First-principles data

Task: estimate the linear response in r2SCAN result for Mg2RhAg intermetallic (P4/mmm, tetragonal).
Answer: electron-phonon coupling λ in r2SCAN, with any correction for spin-orbit coupling 0.17